Calculations on a Zn atom (bonded to 5 O; 2.93 Å from the defect) at interstitial H (charge +1; as a hydroxyl; nearest metals Zn at 2.4 Å, In at 2.5 Å, In at 2.6 Å, In at 2.7 Å and Zn at 2.8 Å) in amorphous In-Zn mixed oxide with a molar In-to-Zn ratio of 2:1 with r²SCAN (remark: such values missed their lab check; a learned potential made the glass) yield an electric quadrupole interaction constant C_Q(⁶⁷Zn) of -10.7 MHz and a quadrupole asymmetry parameter η of 0.68.

Calculations on a Zn atom (with a share of the trapped electrons; neighbours O at 2.00, 2.00 and 2.15 Å; nearest metal Zn at 2.35 Å; 3.92 Å from the defect) at interstitial H (charge -1; as a hydroxyl; nearest metals Zn at 2.2 Å, In at 2.5 Å, Zn at 2.5 Å, Zn at 2.6 Å and Zn at 2.7 Å) in amorphous In-Zn mixed oxide with a molar In-to-Zn ratio of 1:2 with r²SCAN (remark: such values missed their lab check; a learned potential made the glass; it may ionize in a larger cell; metals trap two of the electrons, and in HSE06 such forms are almost never as stable as charge +1; includes a lasting rearrangement of the glass; the sign means little, as η is near 1) yield an electric quadrupole interaction constant C_Q(⁶⁷Zn) of 19.5 MHz and a quadrupole asymmetry parameter η of 0.85.

Calculations on a Zn atom (bonded to 4 O; 3.81 Å from the defect) at an O vacancy (charge +2; the missing O was bonded to 1 Ga and 2 Zn; nearest metals Zn at 1.7 Å, Ga at 2.6 Å, Zn at 3.1 Å, Zn at 3.2 Å and Ga at 3.3 Å) in amorphous Ga-Zn mixed oxide with a molar Ga-to-Zn ratio of 1:2 with LAK on r2SCAN geometries (remark: such values missed their lab check; a learned potential made the glass) yield an electric quadrupole interaction constant C_Q(⁶⁷Zn) of 28.0 MHz.

With LAK on r2SCAN geometries, we obtain for a Zn atom (bonded to 4 O; 3.31 Å from the defect) at an O vacancy holding one H (charge -1; as H on metal; the missing O was bonded to 1 Ga and 3 Zn; nearest metals Ga at 1.7 Å, Zn at 1.8 Å, Zn at 2.3 Å, Zn at 2.6 Å and Zn at 3.1 Å) in amorphous Ga-Zn mixed oxide with a molar Ga-to-Zn ratio of 1:5 (remark: such values missed their lab check; a learned potential made the glass; it may ionize in a larger cell; metals trap two of the electrons, and in HSE06 such forms are almost never as stable as charge +1) an electric quadrupole interaction constant C_Q(⁶⁷Zn) of 15.1 MHz.

With HSE06 on r2SCAN geometries, we obtain for a Zn atom (bonded to 5 O; to 4 O without the defect; 2.62 Å from the defect) (the higher in coupling of 2 such) at interstitial H (charge +1; as a hydroxyl; nearest metals Ga at 2.3 Å, Zn at 2.6 Å, Zn at 2.6 Å, Ga at 3.0 Å and Zn at 3.3 Å) in amorphous Ga-Zn mixed oxide with a molar Ga-to-Zn ratio of 2:1 (remark: such values missed their lab check; a learned potential made the glass) an electric quadrupole interaction constant C_Q(⁶⁷Zn) of 33.6 MHz.

With LAK on r2SCAN geometries, we obtain for a Zn atom (bonded to 4 O; 2.99 Å from the defect) at interstitial H (charge -1; as a hydroxyl; nearest metals Zn at 2.6 Å, In at 2.8 Å, Ga at 2.8 Å, In at 2.8 Å and Zn at 2.9 Å) in amorphous In-Ga-Zn oxide (In:Ga:Zn = 3:1:2) (remark: such values missed their lab check; a learned potential made the glass; it may ionize in a larger cell; metals trap two of the electrons, and in HSE06 such forms are almost never as stable as charge +1) an electric quadrupole interaction constant C_Q(⁶⁷Zn) of 34.9 MHz.

With r²SCAN, we obtain for a Zn atom (bonded to 4 O; 3.79 Å from the defect) at an O vacancy holding two H (charge 0; as two H on metals; the missing O was bonded to 1 In, 1 Ga and 2 Zn; nearest metals Zn at 1.9 Å, Zn at 2.0 Å, In at 2.2 Å, Ga at 2.3 Å and Ga at 3.6 Å) in amorphous mixed oxide of indium, gallium and zinc in the atomic proportions 1:4:1 (remark: such values missed their lab check; a learned potential made the glass; includes a lasting rearrangement of the glass) an electric quadrupole interaction constant C_Q(⁶⁷Zn) of 15.1 MHz and a quadrupole asymmetry parameter η of 0.67.

With r²SCAN, we obtain for a Zn atom (bonded to 4 O; 2.09 Å from the defect) at an O vacancy (charge +2; the missing O was bonded to 3 In and 1 Zn; nearest metals Zn at 2.1 Å, In at 2.3 Å, In at 2.4 Å, In at 2.6 Å and Ga at 3.8 Å) in amorphous mixed oxide of indium, gallium and zinc in the atomic proportions 3:1:1 (remark: such values missed their lab check; a learned potential made the glass) an electric quadrupole interaction constant C_Q(⁶⁷Zn) of -28.1 MHz and a quadrupole asymmetry parameter η of 0.61.